{"formula": "Mn16Si15O45(CO3)", "sg": "P1", "xc": "r2SCAN+U", "net magnetic moment [μB/atom]": 0.00}
{"formula": "Y2Ir5B4", "sg": "Fmmm, no. 69", "xc": "r2SCAN meta-GGA", "net magnetic moment [μB/atom]": 0.00}
{"formula": "Na2Au", "sg": "I4/mcm, no. 140", "xc": "r2SCAN meta-GGA", "net magnetic moment [μB/atom]": 0.00}
{"formula": "Ca3PbTe4", "sg": "Cmmm", "xc": "r2SCAN+rVV10", "net magnetic moment [μB/atom]": 0.00}
{"formula": "La5Si3", "sg": "C2/m, no. 12", "xc": "r2SCAN meta-GGA", "remark": "the magnetic order is undecided", "net magnetic moment [μB/atom]": 0.08}
{"formula": "SrMg7Hg8Cd16Se32", "sg": "P-42m, no. 111", "xc": "HSEsol", "net magnetic moment [μB/atom]": 0.00}
{"formula": "Sc2SiAs", "sg": "Cmcm, no. 63", "xc": "r2SCAN meta-GGA", "net magnetic moment [μB/atom]": 0.00}
{"formula": "Pd4SnAs", "sg": "Pnma, no. 62", "xc": "r2SCAN meta-GGA", "net magnetic moment [μB/atom]": 0.00}
{"formula": "Mn2RuGe", "sg": "I-4m2", "xc": "r2SCAN meta-GGA", "net magnetic moment [μB/atom]": 0.01}
{"formula": "Ca3AuSn3", "sg": "Imm2, no. 44", "xc": "r2SCAN meta-GGA", "net magnetic moment [μB/atom]": 0.00}
{"formula": "MgTi4N5", "sg": "R-3m, no. 166", "xc": "r2SCAN meta-GGA", "net magnetic moment [μB/atom]": 0.00}
{"formula": "Co3GaGe2", "sg": "P6/mmm, no. 191", "xc": "r2SCAN meta-GGA", "net magnetic moment [μB/atom]": 0.00}
{"formula": "GaTaO3", "sg": "R-3, no. 148", "xc": "r2SCAN+rVV10", "net magnetic moment [μB/atom]": 0.00}
{"formula": "Cu3Ni4MnV16O48", "sg": "C2, no. 5", "xc": "HSE06 hybrid DFT", "remark": "the magnetic order is undecided", "net magnetic moment [μB/atom]": 0.14}
{"formula": "Ta2Mo2C3", "sg": "C2/m, no. 12", "xc": "DFT (PBEsol)", "net magnetic moment [μB/atom]": 0.00}
{"formula": "SrAuIn3", "sg": "I4mm", "xc": "r2SCAN meta-GGA", "net magnetic moment [μB/atom]": 0.00}
{"formula": "PdAg2Au2", "sg": "C2/m", "xc": "r2SCAN meta-GGA", "net magnetic moment [μB/atom]": 0.00}
{"formula": "Cu16ScIn7Al8Se16S16", "sg": "P1, no. 1", "xc": "r2SCANh", "net magnetic moment [μB/atom]": 0.00}
{"formula": "Sb3AsS6", "sg": "R3m", "xc": "r2SCAN+rVV10", "net magnetic moment [μB/atom]": 0.00}
{"formula": "CrP2O7", "sg": "P2_1, no. 4", "xc": "r2SCAN+rVV10", "net magnetic moment [μB/atom]": 0.20}
{"formula": "NaCdGeAs2", "sg": "P-1", "xc": "r2SCAN meta-GGA", "net magnetic moment [μB/atom]": 0.00}
{"formula": "ZnGaPS", "sg": "R3m, no. 160", "xc": "r2SCAN meta-GGA", "net magnetic moment [μB/atom]": 0.00}
{"formula": "KMgAsO4", "sg": "Pc, no. 7", "xc": "r2SCAN meta-GGA", "net magnetic moment [μB/atom]": 0.00}
{"formula": "Sc4As3S", "sg": "Cmmm, no. 65", "xc": "r2SCAN meta-GGA", "net magnetic moment [μB/atom]": 0.00}
{"formula": "YMo2Fe5Co5", "sg": "P-1, no. 2", "xc": "r2SCAN meta-GGA", "net magnetic moment [μB/atom]": 1.53}
{"formula": "YGa", "sg": "R-3m, no. 166", "xc": "r2SCAN+rVV10", "net magnetic moment [μB/atom]": 0.00}
{"formula": "Sc15RuW16N48", "sg": "P1, no. 1", "xc": "r2SCAN meta-GGA", "remark": "the magnetic order is undecided", "net magnetic moment [μB/atom]": 0.01}
{"formula": "LiGeSbSe3", "sg": "P3m1", "xc": "r2SCAN+rVV10", "net magnetic moment [μB/atom]": 0.00}
{"formula": "LiPuBi", "sg": "P6_3/mmc, no. 194", "xc": "r2SCAN meta-GGA", "net magnetic moment [μB/atom]": 2.00}
{"formula": "TiNb2O7", "sg": "Cm", "xc": "HSE06 hybrid DFT", "net magnetic moment [μB/atom]": 0.00}
{"formula": "Nb48GaSi15", "sg": "P1, no. 1", "xc": "r2SCAN meta-GGA", "net magnetic moment [μB/atom]": 0.00}
{"formula": "Ca4N2S", "sg": "Pnma, no. 62", "xc": "r2SCAN+rVV10", "net magnetic moment [μB/atom]": 0.00}